Computed values

LuNiP (space group F-43m, cubic)
functional: PBE+U
lowest optical phonon at the zone centre (negative if imaginary): 183.3 cm⁻¹